gaseous MnCp(CO)(NH3)⁺, sextet, cation of: ammine(carbonyl)(cyclopentadienyl)manganese by B2GP-PLYP-D3(BJ)//ωB97X-D3(BJ) (remark: a ground state's spin is unsure) => electronic energy of the quartet relative to the sextet 0.45 eV